First-principles data

barium silver titanium fluoride BaAg2TiF8 (#10), +0.75% biaxial strain in the (100) plane / r²SCAN (remark: doubtful: two programs disagree under PBEsol) / shortest distance from Ba to its first shell of neighbours 2.607 Å / longest distance from Ba to its first shell of neighbours 2.757 Å
barium silver gold oxide Ba2AgAuO4 (#12) / HSE06 / shortest distance from Ba to its first shell of neighbours 2.707 Å / longest distance from Ba to its first shell of neighbours 2.754 Å